Calculated properties

## AlVO₃ in R3̄, #148
derived from Berry phases for the Born charges (r²SCAN+U) results
maximum principal-axis Born charge Z* for V: 3.88 e

## GeV3O9 in P4/ncc
derived from Berry phases for the Born charges (r²SCAN+U) results
maximum principal-axis Born charge Z* for V: 4.69 e

## InV₃O₈ in P1, #1
derived from Berry phases for the Born charges (r²SCAN+U) results
maximum principal-axis Born charge Z* for V: 6.66 e

## orthorhombic CrVO₄
derived from Berry phases for the Born charges (r²SCAN) results
maximum principal-axis Born charge Z* for V: 4.86 e